Calculated properties

[rev-vdW-DF2//r2SCAN+rVV10] hydroxylated monoclinic HfO2(-111), with 2.3 terminal OH and 2.3 bridging OH per nm², reaction O-Zr(NMe2)3* + H2O → O-Zr(NMe2)2(OH)* + HNMe2 (co-reactant's ligand exchange; following O-H* + Zr(NMe2)4 → O-Zr(NMe2)3* + HNMe2; the grafted Zr is bonded to two O of the surface), 1.31 nm² cell (remark: r2SCAN+rVV10 missed its lab check on barriers; the barrier may be largely the molecule's release from another site): barrier height referenced to the adsorbed state = 1.30 eV, ETS relative to separated reactants = 0.12 eV, reverse activation energy from the adsorbed products = 1.16 eV
[DFT (r2SCAN)] Al3Sc (Pm-3m), unsupported 0.71-nm-thick nanosheet with (111) faces, made, thickness: 3 atomic layers, top-side adsorbate: ordered H at 3.5 atoms/nm², temperature: 300 K, transport direction: [10-1] (remark: not checked against measurements; for the clean film: very sensitive to the Fermi level): ballistic conductance relative to the clean film along the same crystal direction = 1.28
[HISS] β-SiC, Cr_Si center, spin magnetic moments of 1 and 2 μB in charge states +1 and 0, respectively (remark: such values missed their lab check): vertical emission energy for radiative electron capture at charge state +1 = 2.29 eV, E_abs for hole photoemission to the valence band from q = +1 (vertical) = 0.47 eV
[transition-state theory on HSE06-D3(BJ)//r2SCAN+rVV10 with a ωB97M-V cluster correction] Si(111), with one H on each top Si atom, etch step (*Si)3SiH + NF2(g) → (*Si)3Si• + NHF2(g) (NF2• taking H), 1.15 nm² cell (remark: r2SCAN+rVV10 missed its lab check on barriers; semilocal DFT tends to lower or remove radicals' barriers): decadic logarithm of the barrier-crossing frequency per vacant site in s⁻¹ from the gas at 1 Torr and 25 °C = -7.8, decadic logarithm of the barrier-crossing frequency per vacant site in s⁻¹ from the gas at 1 Torr and 250 °C = -3.3, decadic logarithm of the barrier-crossing frequency per vacant site in s⁻¹ from the gas at 1 Torr and 600 °C = -0.8, base-10 logarithm of the first-order rate constant in s⁻¹ for reaction of the adsorbed reactant at 25 °C = 1.1
[hybrid DFT (HSE06)] ordered Hf0.5Zr0.5O2 (Pc), Al_Hf–W_Hf, polar orthorhombic phase, Hf and Zr in alternate (001) planes, charge -1, spin 1, about C1 symmetry, nucleus: Zr with 7 O at 2.02 to 2.34 Å, 3.41 Å from the atom with the most spin: net spin within the atom's Voronoi cell = 0.005 electrons, PAW-sphere s spin population of the atom = 0.002 electrons, d-orbital spin population in the atom's PAW sphere = 0.004 electrons
[DD-PBE0 on HSE06 geometries] beta-Si3N4, Hf_Si–O_i, charge -1, spin 1/2, about C1 symmetry, nucleus: N with 3 Si at 1.71 to 1.72 Å, 4.31 Å from the atom with the most spin (remark: this charge is never the stable one): isotropic part of the nitrogen-14 hyperfine tensor = 2.12 MHz, ¹⁴N dipolar HFCC A_dip (A∥ = A_iso + 2A_dip) = 0.97 MHz, e²Qq/h (¹⁴N) = -2.33 MHz, net spin within the atom's Voronoi cell = 0.015 electrons
[rev-vdW-DF2] RuCl2(CO)3 adsorbed on Ru(0001) with a precoverage of 7.9 CO nm⁻², simulation cell of 1.02 nm² in the surface plane: longest Ru-Cl bond length in the adsorbate = 2.66 Å
[DFT (r2SCAN)] SnO2 (P4_2/mnm), rutile structure, shear on the (010) plane in the [001] direction, remaining stresses relaxed to zero: strain energy at 21% shear strain = 151.1 meV/atom, strain energy at 24.5% shear strain = 199.9 meV/atom, strain energy at 28% shear strain = 253.2 meV/atom, strain energy at 31.5% shear strain = 310.1 meV/atom, strain energy at 35% shear strain = 370.0 meV/atom, strain energy at 38.5% shear strain = 432.0 meV/atom
[DD-PBE0 on HSE06 geometries] alpha-Al2O3, Mo_Al center, charge 0, spin 3/2, about C3 symmetry, nucleus: Al with 6 O at 1.85 to 2.00 Å, 3.53 Å from the atom with the most spin, mean of 3 alike: e²qQ/h of ²⁷Al = -4.30 MHz, net spin within the atom's Voronoi cell = 0.004 electrons
[PBEsol on HSE06 geometries] C (Fd-3m), Sn_C–V_C, charge +1, spin 1/2, about C2h symmetry, nucleus: C with 4 C at 1.51 to 1.55 Å, 1.51 Å from the atom with the most spin, mean of 2 alike (remark: not a gapped ground state in this method): carbon-13 contact hyperfine coupling = -5.22 MHz, ¹³C anisotropic hyperfine parameter b (A∥ = a + 2b) = 0.72 MHz, net spin within the atom's Voronoi cell = 0.003 electrons
[harmonic transition-state theory on rev-vdW-DF2] reaction AlH3(N(CH3)3)* → AlH3* + N(CH3)3* on Al/Ir-terminated IrAl(110) precovered with 9.8 F per nm², simulation cell of 1.02 nm² in the surface plane (remark: this method missed its lab check on clean surfaces' barriers; the layer has a lower arrangement that the search missed; the surface itself rearranges; counts from the reactant's rearranged layer; the search may have missed a lower arrangement of the layer; may include a further rebuilding of the surface; no saddle was found on the path; may be too fast, as any rise to the separated fragments isn't counted): log₁₀ of the reaction probability per gas-surface collision at 300 °C, without blocking by the layer = 0.0
[PBE0-D3(BJ)/SMD//B3LYP-D4] B–O bond cleavage in B(OH)2-OSi(OH)3 (a borosilicate glass cluster model) by HF in aqueous solution, 1 extra explicit H2O, 1 M etchant, associative mechanism (remark: this method missed its lab check): ΔG(INT3, adduct) vs. separated reactants at 25 °C = 40.7 kJ mol⁻¹, Gibbs energy ΔG of the post-reactive complex relative to the reactants at infinite separation (25 °C) = 10.0 kJ mol⁻¹
[rev-vdW-DF2] clean Cu(100), ordered monolayer of the thiol C7H8S (R-SH → RS* + ½ H2, R = benzyl), areal density 4.51 nm⁻², 2-molecule supercell (remark: this kind of calculation missed its lab check; without the metal adatoms that real thiolates bind; such tilts were far too large): average chain tilt angle with respect to the surface normal = 40.5 °
[r2SCAN+rVV10+SOC] freestanding 2H-WS2 (monolayer, 2% biaxial tensile strain) with one adsorbed Ni atom (remark: such values missed their lab check): trap level Et − Ev (+/0) = -0.17 eV, trap depth Ec − Et (+/0) = 1.60 eV, position of the +1/0 defect transition level relative to E_vac = -5.96 eV
[DFT (PBEsol)] W diffusion along the Si-terminated 3C-SiC(111)/Rh(111) coincidence interface, coincidence-site match of 4:3 surface cells, θ = 30°, SiC strain 0.7%, 0.7% (remark: the same calculation in r2SCAN missed its lab check; an idealized interface): segregation energy referenced to the solute's lowest-energy site in bulk Rh (negative values favor segregation) = -0.07 eV
[ωB97X-D3(BJ)] the transition state of the gas-phase insertion MoBr4 + SiF2 → Mo(SiBrF2)Br3, triplet path, step 2 of 2: length of the Mo–Br bond that is cleaved in the reaction = 2.57 Å, molybdenum-bromine bond order from Mayer analysis for the bond that the reaction breaks = 0.68, Mo-Si internuclear distance for the bond formed in going from reactants to products = 2.41 Å, Mo-Si Mayer bond order (bond formed by the reaction) = 0.94, Si-Br internuclear distance for the bond formed in going from reactants to products = 2.37 Å, Si-Br Mayer bond order (bond formed by the reaction) = 0.73
[B3LYP-D4/C-PCM] third transition state in the aqueous cleavage of the Ge-Ge bond of Ge(OH)2-Ge on an edge of a ten-atom cage cut from germanium and capped with H, as on a (100) face (a cluster model of germanium) by F⁻, 3 further explicit waters, etchant at 1 mol/L, associative path; at this point: H transfer: d(Ge–Ge) for the bond to the leaving group = 4.130 Å, abs(ν_imag) = 1384 cm⁻¹
[binary-encounter-Bethe (BEB) theory on G0W0 levels//ωB97X-D3(BJ)] gaseous C2F3, name: trifluorovinyl radical (remark: not checked against measurements): total ionisation cross section σ_ion for 12 eV electrons = 0.0945 Å², total ionisation cross section σ_ion for 15 eV electrons = 0.411 Å², total ionisation cross section σ_ion for 20 eV electrons = 1.17 Å², total ionisation cross section σ_ion for 30 eV electrons = 3.16 Å², total ionisation cross section σ_ion for 50 eV electrons = 5.42 Å², total ionisation cross section σ_ion for 70 eV electrons = 6.36 Å²
[RPBE//rev-vdW-DF2] the reaction Ir(Me-amd)(CO)* → Ir(Me-amd)* + CO* on Si-terminated IrSi(011) (axes b < a < c) precovered with 15.3 Si per nm², 1.57 nm² cell, Me-amd: N,N'-dimethylacetamidinate (remark: the surface itself rearranges; the layer is metastable): energy barrier for the surface reaction from the adsorbed initial state = 1.29 eV, transition-state destabilisation relative to the clean surface, both energies referenced to the gas (positive = less stable) = -0.72 eV
[G0W0@ωB97X-D3(BJ)//ωB97X-D3(BJ)] gaseous AlMe2(hfac), name: (hexafluoroacetylacetonato)dimethylaluminium (remark: not checked against measurements): ionisation energy of occupied level 14, counted from the highest, degenerate levels grouped = 17.4 eV, ionisation energy of occupied level 15, counted from the highest, degenerate levels grouped = 17.4 eV, ionisation energy of occupied level 16, counted from the highest, degenerate levels grouped = 18.2 eV, ionisation energy of occupied level 17, counted from the highest, degenerate levels grouped = 19.2 eV, ionisation energy of occupied level 18, counted from the highest, degenerate levels grouped = 19.5 eV, ionisation energy of occupied level 19, counted from the highest, degenerate levels grouped = 20.9 eV
[HSE06 ΔSCF on r2SCAN geometries] hexagonal GaN, Li_Ga–O_N, charge -1, atom: Ga with 3 N at 1.92 to 1.93 Å and 1 O at 1.95 Å, 2.0 Å from the defect (remark: such values missed their lab check, which had only other elements): Ga 2p core-level binding energy shift from the defect-free crystal = 0.08 eV
[self-consistent HSE06 on r2SCAN+rVV10 geometries] ferroelectric Pca2_1 HfO2(001) film sandwiched between Ir(111) electrodes under short-circuit conditions, single-domain film of 8 cation layers, sharp interfaces, fcc Ir electrodes strained to the film lattice, P relative to cubic fluorite (remark: not checked against measurements; the electrode is strained by up to 6.4%; a hybrid is unreliable in the metal): out-of-plane E-field in the film (negative if depolarizing) = 1.3 MV/cm
[r2SCAN+rVV10] Hf0.5Zr0.5O2:Pr (Pca2₁, 18.8% cation-site substitution, 4.69% of O sites vacant for charge balance), 0 GPa, Hf13Zr13Pr6O61 quasirandom supercell, single configuration (remark: not checked against measurements; the polar phase is strongly distorted): Hill-averaged bulk modulus = 190 GPa, polycrystalline shear modulus in the Hill approximation = 84 GPa
[transition-state theory on HSE06-D3(BJ)//r2SCAN+rVV10 with a CCSD(T) cluster correction] (101)-oriented α-cristobalite SiO2 with 4.9 single surface silanol groups per square nanometer, etch step H(g) → H (on the site's own Si), with the surface's Si-C parted (the first reaction of H• near the Si-O back bond of (*CH2)2(*O)SiF; CH2 in place of two of the site's O neighbours), periodic slab with a lateral area of 1.63 nm² (remark: this method missed its lab check on barriers; another bond may react more easily; semilocal DFT tends to lower or remove radicals' barriers): decadic logarithm of the barrier-crossing frequency per vacant site in s⁻¹ from the gas at 1 Torr and 25 °C = -12.0, decadic logarithm of the barrier-crossing frequency per vacant site in s⁻¹ from the gas at 1 Torr and 250 °C = -4.8, decadic logarithm of the barrier-crossing frequency per vacant site in s⁻¹ from the gas at 1 Torr and 600 °C = -1.0